Calculated properties

Calculations on Cd$_2$Fe$_2$OF$_6$ (Fd-3m) with PBE+U yield a cell length a of 10.56 Å.

With PBE+U, we obtain for Eu$_2$Co$_{12}$Si$_7$ (P-6) a cell length a of 9.189 Å and a unit-cell edge length c of 3.698 Å.

Calculations on TaNbW$_2$O$_8$ (Cmm2) (+1% (010) biaxial strain) with r²SCAN yield a cell length a of 7.040 Å and a unit-cell edge length c of 5.746 Å.

With r²SCAN, we obtain for Ti$_2$V$_2$CN (C2/m) (+0.5% (001) biaxial strain) a cell length a of 9.137 Å, a length of lattice vector b of 6.879 Å, a unit-cell edge length c of 5.991 Å, a mass density of 5.249 g cm⁻³, a mean NN distance of 2.026 Å and a distance from nitrogen to the closest atom in its first coordination shell of 1.997 Å.

Calculations on KFe$_2$O$_3$ (C2/m) with PBE+U yield a cell length a of 10.38 Å, a length of lattice vector b of 6.139 Å, a unit-cell edge length c of 7.153 Å and an interaxial angle β in the conventional cell of 118.4 degrees.

With r²SCAN, we obtain for SiGe$_5$N$_8$ (Pm) a cell length a of 7.965 Å, a length of lattice vector b of 3.052 Å, a unit-cell edge length c of 7.980 Å, a mass density of 4.968 g cm⁻³, a mean NN distance of 1.804 Å and an interaxial angle β in the conventional cell of 119.9 degrees.

Calculations on In3GaSe4 (P3m1) with rev-vdW-DF2 yield a cell length a of 3.983 Å, a unit-cell edge length c of 16.74 Å, a mass density of 5.271 g cm⁻³, a mean NN distance of 2.627 Å, a distance from indium to the closest atom in its first coordination shell of 2.637 Å and a longest center-to-vertex distance in the In coordination polyhedron of 2.801 Å.

With PBE+U, we obtain for Ca$_3$CoGe$_2$O$_8$ (C2/c) a cell length a of 9.890 Å, a length of lattice vector b of 5.472 Å, a unit-cell edge length c of 13.44 Å and an interaxial angle β in the conventional cell of 90.20 degrees.

With PBE, we obtain for Ni4GeSi3 (Pm) (+1.6% uniaxial strain along [001]) a cell length a of 5.222 Å, a length of lattice vector b of 3.366 Å, a unit-cell edge length c of 5.763 Å, a mass density of 6.420 g cm⁻³, a mean NN distance of 2.306 Å and a distance from silicon to the closest atom in its first coordination shell of 2.283 Å.

Calculations on SiGe$_3$C$_4$ (P-43m) (+3% (111) biaxial strain) with PBEsol yield a cell length a of 4.592 Å, a mass density of 5.047 g cm⁻³, a mean NN distance of 1.946 Å, a distance from carbon to the closest atom in its first coordination shell of 1.904 Å, a longest center-to-vertex distance in the C coordination polyhedron of 2.019 Å and a strain perpendicular to the (111) plane of -0.710 %.

Calculations on SnSi$_3$C$_2$Ge$_2$ (Cmm2) with r²SCAN yield a cell length a of 6.337 Å, a length of lattice vector b of 7.723 Å, a unit-cell edge length c of 5.320 Å, a mass density of 4.748 g cm⁻³, a mean NN distance of 2.081 Å and a distance from silicon to the closest atom in its first coordination shell of 1.900 Å.

Calculations on Nb$_2$Se$_3$Te (P3m1) (-1% (0001) biaxial strain) with PBE+D3(BJ) yield a cell length a of 3.437 Å, a unit-cell edge length c of 12.52 Å, a mass density of 7.133 g cm⁻³, a mean NN distance of 2.619 Å, a distance from niobium to the closest atom in its first coordination shell of 2.575 Å and a longest center-to-vertex distance in the Nb coordination polyhedron of 2.783 Å.

Calculations on Cd$_2$AsCl (R-3m) with PBE yield a cell length a of 4.143 Å, a unit-cell edge length c of 19.88 Å, a mass density of 5.651 g cm⁻³, a mean NN distance of 2.842 Å, a distance from chlorine to the closest atom in its first coordination shell of 3.071 Å and a longest center-to-vertex distance in the Cl coordination polyhedron of 3.071 Å.

As measured, unstrained BN (graphite-like, P63/mmc) has a density of 2.25 g/cm³ (crystal specific gravity). As measured, unstrained BN (hexagonal (layered), P63/mmc) has a = 2.504, c = 6.661 Å. With rev-vdW-DF2, we obtain for h-BN (P63/mmc) (-2% uniaxial strain along [11-20]) a cell length a of 2.506 Å, a unit-cell edge length c of 6.540 Å, a mass density of 2.346 g cm⁻³, a mean NN distance of 1.433 Å, a distance from boron to the closest atom in its first coordination shell of 1.433 Å and a longest center-to-vertex distance in the B coordination polyhedron of 1.448 Å.

With rev-vdW-DF2, we obtain for NiZnN2Cl2 (Amm2) a cell length a of 3.415 Å, a length of lattice vector b of 3.294 Å, a unit-cell edge length c of 16.20 Å, a mass density of 4.062 g cm⁻³, a mean NN distance of 1.994 Å and a distance from chlorine to the closest atom in its first coordination shell of 1.982 Å.

Calculations on HfZrS$_4$ (C2/m) (+0.5% (100) biaxial strain) with PBE+D3(BJ) yield a cell length a of 13.06 Å, a length of lattice vector b of 3.635 Å, a unit-cell edge length c of 6.293 Å, a mass density of 5.046 g cm⁻³, a mean NN distance of 2.542 Å and a distance from hafnium to the closest atom in its first coordination shell of 2.538 Å.